Calculated properties

Compound	Space group	Method	Result
tetragonal CaCoBN	No. 129	r²SCAN	minimum B–N interatomic distance 1.38 Å; minimum Co–B interatomic distance 2.17 Å; minimum Ca–N interatomic distance 2.45 Å
monoclinic BiCo₂F₉	No. 5	r²SCAN+U	minimum Co–F interatomic distance 1.85 Å; minimum Bi–F interatomic distance 2.21 Å
trigonal TiMnAs₂	No. 164	r²SCAN	minimum Mn–As interatomic distance 2.58 Å; minimum Ti–As interatomic distance 2.61 Å
rhombohedral KHoS₂	No. 166	r²SCAN+rVV10	minimum Ho–S interatomic distance 2.74 Å; minimum K–S interatomic distance 3.16 Å
BaSrCuSi3	Fmmm	r²SCAN	minimum Cu–Si interatomic distance 2.36 Å; d_NN(Si–Si) 2.37 Å; minimum Sr–Si interatomic distance 3.34 Å; minimum Ba–Cu interatomic distance 3.41 Å
triclinic La₃AlCrSe₇	No. 1	r²SCAN+rVV10	minimum Al–Se interatomic distance 2.34 Å; minimum Cr–Se interatomic distance 2.61 Å; minimum La–Se interatomic distance 2.99 Å
rhombohedral CaBi₂InO₆	No. 146	r²SCAN	minimum In–O interatomic distance 2.14 Å; minimum Bi–O interatomic distance 2.27 Å; minimum Ca–O interatomic distance 2.31 Å
orthorhombic ZnNiVO(PO₄)₂	No. 62	r²SCAN+U	minimum P–O interatomic distance 1.51 Å; minimum V–O interatomic distance 1.70 Å; minimum Ni–O interatomic distance 1.99 Å; minimum Zn–O interatomic distance 2.00 Å
monoclinic C₅H₁₀ErNO₈	No. 4	r²SCAN+rVV10	minimum N–H interatomic distance 1.03 Å; minimum H–C interatomic distance 1.09 Å; minimum C–O interatomic distance 1.25 Å; minimum Er–O interatomic distance 2.30 Å
cubic LiPuRuRh	No. 216	r²SCAN	minimum Li–Rh interatomic distance 2.73 Å; minimum Li–Ru interatomic distance 2.73 Å; minimum Pu–Ru interatomic distance 2.73 Å
orthorhombic Ca₃WN₃	No. 63	r²SCAN	minimum W–N interatomic distance 1.88 Å; minimum Ca–N interatomic distance 2.44 Å
triclinic InH₂	No. 1	r²SCAN+rVV10	d_NN(H–H) 0.74 Å; d_NN(In–In) 3.12 Å
rhombohedral Ba₆IrPtAg₂	No. 146	r²SCAN	minimum Ba–Ir interatomic distance 3.04 Å; minimum Ba–Pt interatomic distance 3.14 Å; minimum Ba–Ag interatomic distance 3.38 Å
triclinic NaNpTe₂O₈	No. 2	r²SCAN	minimum Np–O interatomic distance 1.81 Å; minimum Te–O interatomic distance 1.87 Å; minimum Na–O interatomic distance 2.33 Å
Ag6Mo2O7ClF3	P3m1	r²SCAN	minimum Mo–O interatomic distance 1.77 Å; minimum Mo–F interatomic distance 2.09 Å; minimum Ag–O interatomic distance 2.32 Å; minimum Ag–Cl interatomic distance 2.64 Å
TlIrOsO6	Imma	r²SCAN	minimum Os–O interatomic distance 1.87 Å; minimum Ir–O interatomic distance 1.92 Å; minimum Tl–O interatomic distance 2.79 Å